Computed values

We ran HSE06 ΔSCF on r²SCAN geometries on a Ga atom (neighbours O at 1.86, 1.94, 2.02 and 2.07 Å; H at 1.61 Å; nearest metal Ga at 2.76 Å; 1.61 Å from the defect) at interstitial H (charge -1; as H on metal; nearest metals Ga at 1.6 Å, Zn at 1.7 Å, Ga at 3.1 Å, Ga at 3.1 Å and Ga at 3.1 Å) in low-density a-InGaZnO4 model with ρ = 5.53 g·cm⁻³ (remark: not checked against measurements; a learned potential made the glass; usually not the lowest form at this charge; without the cell's charged background, about 0.2 eV higher per unit of positive charge) and found that its Ga 2p XPS binding energy shift vs. the mean over Ga atoms in the defect-free film is -0.20 eV.

We ran r²SCAN ΔSCF on a Ga atom (with a share of the trapped electrons; neighbours O at 1.91, 1.93 and 1.95 Å; nearest metal Ga at 2.45 Å; 1.14 Å from the defect) at an O vacancy holding one H (charge -1; as H on metal; the missing O was bonded to 3 Ga; nearest metals Ga at 1.1 Å, Ga at 1.6 Å, Ga at 2.5 Å, Ga at 3.1 Å and Ga at 3.4 Å) in amorphous-phase Ga2O3 (remark: not checked against measurements; a learned potential made the glass; metals trap two of the electrons, and in HSE06 such forms are almost never as stable as charge +1; without the cell's charged background, about 0.2 eV higher per unit of positive charge) and found that its Ga 2p XPS binding energy shift vs. the mean over Ga atoms in the defect-free film is -0.08 eV.

We ran HSE06 ΔSCF on r²SCAN geometries on a Ga atom (neighbours O at 1.79, 1.93, 1.99, 2.00 and 2.02 Å; nearest metal Ga at 2.92 Å) in amorphous oxide with a metal composition of In:Ga:Zn = 4:2:3 (non-defective cell, melt-quench realization 4) (remark: not checked against measurements; a learned potential made the glass) and found that its Ga 2p XPS binding energy shift vs. the mean over Ga atoms in the defect-free film is -0.40 eV.

We ran PBEsol ΔSCF on r²SCAN geometries on the complex formed by substitutional O on the N site and substitutional P on the N site (ON–PN) in gallium(III) nitride (GaN) (charge +1, atom: Ga with 2 N at 1.91 Å, 1 O at 2.02 Å and 1 P at 2.20 Å, 2.0 Å from the defect) (remark: such values missed their lab check, which had only other elements) and found that its Ga 2p XPS chemical shift relative to the defect-free host is 0.72 eV.

We ran r²SCAN ΔSCF on a Ga atom (neighbours O at 1.81, 1.85, 1.86 and 1.86 Å; nearest metal Ga at 3.15 Å; 3.82 Å from the defect) at an O vacancy (charge +2; the missing O was bonded to 3 In and 1 Ga; nearest metals In at 2.4 Å, In at 2.4 Å, In at 2.7 Å, Ga at 3.0 Å and Ga at 3.5 Å) in amorphous In-Ga oxide (In:Ga = 3:1) (remark: not checked against measurements; a learned potential made the glass; includes a lasting rearrangement of the glass; without the cell's charged background, about 0.2 eV higher per unit of positive charge) and found that its Ga 2p XPS binding energy shift vs. the mean over Ga atoms in the defect-free film is -0.62 eV.

We ran LAK ΔSCF on r²SCAN geometries on a Ga atom (with a share of the trapped electrons; neighbours O at 1.84, 1.88 and 1.92 Å; nearest metal In at 2.65 Å; 4.57 Å from the defect) at interstitial H (charge -1; as a hydroxyl; nearest metals Ga at 2.4 Å, Zn at 2.5 Å, Zn at 2.5 Å, Zn at 2.7 Å and Ga at 2.7 Å) in amorphous oxide with a metal composition of In:Ga:Zn = 1:3:2 (remark: not checked against measurements; a learned potential made the glass; metals trap two of the electrons, and in HSE06 such forms are almost never as stable as charge +1; includes a lasting rearrangement of the glass; without the cell's charged background, about 0.2 eV higher per unit of positive charge) and found that its Ga 2p XPS binding energy shift vs. the mean over Ga atoms in the defect-free film is -0.42 eV.

We ran r²SCAN ΔSCF on a Ga atom (neighbours O at 1.78, 1.85 and 1.90 Å; H at 1.59 Å; nearest metal In at 3.08 Å; 1.59 Å from the defect) at an O vacancy holding one H (charge -1; as H on metal; the missing O was bonded to 2 In and 1 Ga; nearest metals Ga at 1.8 Å, In at 2.2 Å, In at 2.2 Å, Ga at 3.4 Å and In at 3.5 Å) in amorphous oxide with a metal composition of In:Ga:Zn = 2:3:1 (remark: not checked against measurements; a learned potential made the glass; it may ionize in a larger cell; metals trap two of the electrons, and in HSE06 such forms are almost never as stable as charge +1; includes a lasting rearrangement of the glass; without the cell's charged background, about 0.2 eV higher per unit of positive charge) and found that its Ga 2p XPS binding energy shift vs. the mean over Ga atoms in the defect-free film is 0.34 eV.

When a Ga atom (neighbours O at 1.93, 1.94, 1.97 and 2.03 Å; H at 1.58 Å; nearest metal Ga at 2.73 Å; 1.58 Å from the defect) at an O vacancy holding two H (charge 0; as two H on metals; the missing O was bonded to 3 Ga; nearest metals Ga at 2.0 Å, Ga at 2.0 Å, Ga at 2.5 Å, Ga at 3.2 Å and Ga at 3.6 Å) in amorphous InGaO_x (In/Ga = 1/5) is calculated with r²SCAN ΔSCF (remark: not checked against measurements; a learned potential made the glass), the Ga 2p XPS binding energy shift vs. the mean over Ga atoms in the defect-free film is -0.44 eV.

When a Ga atom (neighbours O at 1.85, 1.92 and 1.92 Å; H at 1.56 Å; nearest metal Zn at 2.82 Å; 1.56 Å from the defect) at an O vacancy holding one H (charge -1; as H on metal; the missing O was bonded to 1 Ga and 3 Zn; nearest metals Ga at 1.7 Å, Zn at 2.0 Å, Zn at 2.7 Å, Zn at 3.1 Å and Zn at 3.2 Å) in amorphous In-Ga-Zn oxide (In:Ga:Zn = 1:3:6) is calculated with HSE06 ΔSCF on r²SCAN geometries (remark: not checked against measurements; a learned potential made the glass; it may ionize in a larger cell; metals trap two of the electrons, and in HSE06 such forms are almost never as stable as charge +1; without the cell's charged background, about 0.2 eV higher per unit of positive charge), the Ga 2p XPS binding energy shift vs. the mean over Ga atoms in the defect-free film is 0.28 eV.

When a Ga atom (neighbours O at 1.86, 1.87, 1.90, 2.00 and 2.12 Å; nearest metal In at 3.05 Å) in amorphous In-Ga-Zn oxide (In:Ga:Zn = 10:1:1) (defect-free, quenched sample 1) is calculated with LAK ΔSCF on r²SCAN geometries (remark: not checked against measurements; a learned potential made the glass), the Ga 2p XPS binding energy shift vs. the mean over Ga atoms in the defect-free film is 0.00 eV.

When a Ga atom (bonded to 5 O at 1.83 to 2.06 Å; 4.8 Å into the amorphous InGaZnO4 from the interface) in a stack of atomistic model 2 of the all-amorphous SiO2-on-InGaZnO4 stack is calculated with r²SCAN ΔSCF on HSE06 geometries (remark: atoms' shifts narrowly missed their lab check; one small model of the interface), the Ga 2p core-level shift with respect to the mean binding energy in the a-InGaZnO4 interior is 0.18 eV.